Calculated properties

When a free-standing (-101) film of 8 cation layers cut from monoclinic (P21/c) ZrO2 (with 3 HF taken up on each face per 35 Å² cell) is calculated with one-shot HSE06 on r2SCAN+rVV10 orbitals and geometries (remark: not checked against measurements; sensitive to the arrangement of H; the k-mesh can miss a band edge), the energy from the valence band maximum to the vacuum level (average of both surfaces) is 8.75 eV, the mean of the top- and bottom-surface EAs is 3.24 eV and the theoretical band gap (counting any surface states) is 5.51 eV.

When a free-standing (110) slab of cubic (Fm-3m) HfO2 with 7 cation layers (adsorbate-free, no symmetry breaking allowed) is calculated with HSE06 on r2SCAN+rVV10 geometries (remark: not checked against measurements; keeps its phase only while its symmetry is held; the k-mesh can miss a band edge), the energy from the valence band maximum to the vacuum level (average of both surfaces) is 5.72 eV, the mean of the top- and bottom-surface EAs is 1.30 eV and the theoretical band gap (counting any surface states) is 4.42 eV.